With r2SCAN, we obtain for Cl on the Sc site at the Σ5 (210)[001] symmetric tilt grain boundary of L1_2 Al3Sc (0.89 solute atoms/nm²) a d_min(Cl-Al) of 2.48 Å, a d_min(Cl-Sc) of 2.84 Å and a segregation-induced normal expansion of the grain boundary, relative to the undecorated boundary of -0.05 Å.
With r2SCAN, we obtain for Cl substituting for Cu at the (112)[1-10] symmetric tilt grain boundary in θ-CuAl2 (1.21 solute atoms per nm²) (remark: may include another fault beside the boundary; a lower structure may exist) a d_min(Cl-Al) of 2.27 Å and a segregation-induced normal expansion of the grain boundary, relative to the undecorated boundary of 0.12 Å.
Calculations on the CsCl-type RuAl Σ3 (112)[1-10] symmetric tilt boundary with Cl replacing Ru (4.59 solute atoms/nm²) with r2SCAN yield a d_min(Cl-Al) of 2.46 Å, a d_min(Cl-Ru) of 2.48 Å, a Bader charge of the Cl solute of -0.90 e and a segregation-induced normal expansion of the grain boundary, relative to the undecorated boundary of 0.15 Å.
Calculations on chlorine incorporated on nickel sites at the Σ9 symmetric tilt GB (plane (221), rotation axis [1-10]) in CsCl-type NiAl (1.35 solute atoms/nm²) with r2SCAN (remark: a lower structure may exist) yield a d_min(Cl-Al) of 2.18 Å, a d_min(Cl-Ni) of 2.28 Å and a segregation-induced normal expansion of the grain boundary, relative to the undecorated boundary of 0.11 Å.